First-principles data

| Formula | Symmetry | Case | Theory | Remark | Result |
|---|---|---|---|---|---|
| orthorhombic InAg₃O₂ | Pmma, No. 51 | - | DFT-PBEsol | doubtful: the average over energy may be far from the value at the Fermi level itself, and can even change the other way | density of states within about 0.4 eV of the Fermi energy 0.179 states/eV per atom |
| orthorhombic ordered Zr₀.₅Ti₄.₅Ge₃ | Amm2, No. 38 | at 3 gigapascals | DFT-PBEsol | - | density of states within about 0.4 eV of the Fermi energy 0.699 states/eV per atom |
| hexagonal Hf₄C₃Si | P6₃/mmc, No. 194 | same cell size and shape as Ta₄C₃Si | r2SCAN+SOC | doubtful | density of states within about 0.4 eV of the Fermi energy 0.157 states/eV per atom |
| hexagonal V₂TaMoP₄ | P-6m2, No. 187 | - | PW91 | - | density of states within about 0.4 eV of the Fermi energy 0.420 states/eV per atom |
| orthorhombic Ru₂TiAl₃ | Pmmm, No. 47 | same cell size and shape as Ru₂CoAl₃ | DFT-PBE | - | density of states within about 0.4 eV of the Fermi energy 0.594 states/eV per atom |
| monoclinic TiRu₂IrO₈ | P2/m, No. 10 | uniaxially strained by +1.6% along [100], zero transverse strain | vdW-DF2 | - | density of states within about 0.4 eV of the Fermi energy 0.643 states/eV per atom; strain energy 2.312 meV atom⁻¹; uniaxial tensile stress (negative in compression) 3.911 GPa |
| Ta₃AlC₂ MAX phase | - | - | DFT (LDA) | - | density of states within about 0.4 eV of the Fermi energy 0.200 states/eV per atom |
| trigonal Hf₃W₃Zr₂C₄ | P3m1, No. 156 | - | BLYP | - | density of states within about 0.4 eV of the Fermi energy 0.657 states/eV per atom |
| Pb2Si6C7Ge | P3m1 | -1.2% biaxial strain in the (0001) plane | rev-vdW-DF2 | - | density of states within about 0.4 eV of the Fermi energy 0.135 states/eV per atom; strain energy 4.632 meV atom⁻¹; average in-plane stress (tensile positive) -4.447 GPa |
| Pt4GeSi3 | Cmc21 | -1% biaxial strain in the (001) plane | DFT-PBE | - | density of states within about 0.4 eV of the Fermi energy 0.257 states/eV per atom; strain energy 2.502 meV atom⁻¹; average in-plane stress (tensile positive) -2.494 GPa |
| monoclinic ordered SnS₀.₂₅SeTe₀.₇₅ | Pm, No. 6 | - | optB86b-vdW | - | density of states within about 0.4 eV of the Fermi energy 0.404 states/eV per atom |
| monoclinic ordered W₀.₂₅Mo₀.₇₅O₂ | P2/m, No. 10 | - | DFT (LDA) | - | density of states within about 0.4 eV of the Fermi energy 0.346 states/eV per atom |
| C14 YOs₂ | P6₃/mmc, No. 194 | - | LAK | - | density of states within about 0.4 eV of the Fermi energy 0.843 states/eV per atom |
| L12 Fe₃Ga | - | spin-paired calculation | rSCAN | - | density of states within about 0.4 eV of the Fermi energy 2.227 states/eV per atom; total energy with respect to the ferromagnetically initialised solution 1039 meV per Fe atom |
| monoclinic ordered SnS₀.₇₅Te₁.₂₅ | Pm, No. 6 | - | rev-vdW-DF2 | - | density of states within about 0.4 eV of the Fermi energy 0.397 states/eV per atom |
| trigonal TaZrSe₄ | P-3m1, No. 164 | same cell size and shape as TaMoSe₄ | DFT (LDA) | - | density of states within about 0.4 eV of the Fermi energy 0.641 states/eV per atom |
| trigonal ordered Ta₀.₅Nb₀.₅Al₅ | P312, No. 149 | (0001)-plane biaxial strain: +2.25% | DFT-PBE | doubtful | density of states within about 0.4 eV of the Fermi energy 0.457 states/eV per atom |
| hexagonal AuAlTe₂ | P-6m2, No. 187 | at 2 gigapascals | DFT-PBE | - | density of states within about 0.4 eV of the Fermi energy 0.428 states/eV per atom |
| TiB | Pnma | - | DFT-PBE | - | density of states within about 0.4 eV of the Fermi energy 0.535 states/eV per atom |
| tetragonal B₇N₆P | I-4m2, No. 119 | - | DFT (LDA) | - | density of states within about 0.4 eV of the Fermi energy 0.026 states/eV per atom |
| monoclinic TiVO₄ | P2₁/c, No. 14 | - | DFT-PBEsol | - | density of states within about 0.4 eV of the Fermi energy 0.421 states/eV per atom; spin polarisation near the Fermi level 81.91 %; largest atomic spin magnetic moment 0.907 μ_B |
| tetragonal HfZr₂TaO₈ | P-4m2, No. 115 | - | LAK | doubtful | density of states within about 0.4 eV of the Fermi energy 0.304 states/eV per atom |
| orthorhombic PdS₂ (palladium disulfide) | Pbca, No. 61 | -2% strain applied along the [001] axis | DFT (LDA) | - | density of states within about 0.4 eV of the Fermi energy 0.256 states/eV per atom |
| monoclinic Sn₅CuO₆ | Pm, No. 6 | - | PBE+D3(BJ) | - | density of states within about 0.4 eV of the Fermi energy 0.179 states/eV per atom |